Calculated properties

Q: What does r2SCAN give for Cu substituting for Al at the Σ7 (321)[-111] symmetric tilt grain boundary in CsCl-type RuAl (solute on the Al site 1.3 Å away from the interface plane, boundary area of 1.00 nm² per solute atom) (remark: not checked against measurements)?
A: The segregation energy from a substitutional site in bulk RuAl (negative if bound) is -0.42 eV.